Calculated properties

[r2SCAN+rVV10] tetragonal Be₂Si₂C₃ in I-4m2, tetragonal, temperature: 300, grain: 20: maximum directional lattice thermal conductivity at room temperature from the Boltzmann transport equation with r2SCAN = 78.81 W/(m K), average LTC at room temperature excluding isotope scattering, from r2SCAN Boltzmann transport calculations = 72.69 W/(m K), Γ_4ph/Γ_total of heat-carrying phonons at room temperature (r2SCAN, BTE) = 1.7 %, MFP below which phonons contribute 50% of κ_lat at room temperature (r²SCAN, BTE) = 107.5 nm, κ_ph,a (300 K, r2SCAN BTE) = 78.81 W/(m K), lattice contribution to the thermal conductivity along b at room temperature (Boltzmann transport, r2SCAN meta-GGA) = 78.81 W/(m K)
[rev-vdW-DF2] triclinic CsMoOBr₃F₂ in P-1, triclinic: E_f = -1.71 eV/atom
[r2SCAN+rVV10] hexagonal Mg₃Se₂S(10-10) in P6₃/mmc, hexagonal: valence band maximum below the vacuum level = 5.97 eV
[r2SCAN+U] rhombohedral Cs₅Tl₃Ni₈Cr₁₂O₄₈ in R3, rhombohedral, temperature: 300 (remark: without scattering by spins): maximum directional κ_L at room temperature from the r2SCAN+U phonon Boltzmann transport equation = 0.80 W/(m K), directionally averaged isotopically pure lattice thermal conductivity κ_lat at room temperature from the Boltzmann transport equation with r²SCAN+U = 0.78 W/(m K), κ_L along a at room temperature (BTE, r2SCAN+U) = 0.80 W/(m K), κ_lat,b (300 K, BTE, r²SCAN+U) = 0.80 W/(m K), lattice thermal conductivity along the c axis at room temperature (BTE, r2SCAN+U) = 0.76 W/(m K)
[r2SCAN] MnFe2Rh in F-43m: largest atomic magnetic moment = 3.66 Bohr magnetons, magnetization = 2.28 T, abs(P(E_F)) = 66 %, min(E_non-FM) − E_FM = 32 meV per magnetic atom
[r2SCAN] hexagonal tricopper silicide in P6₃/mmc, hexagonal: shear modulus = 64 GPa, Young modulus = 169 GPa
[r2SCAN+D4] Bi2Sb2Te3 in R-3m: E_f = -0.09 eV/atom
[r2SCAN] tetragonal BaCu₂Zn₉(301) in I4₁/amd, tetragonal: γ_surf = 1.14 J/m²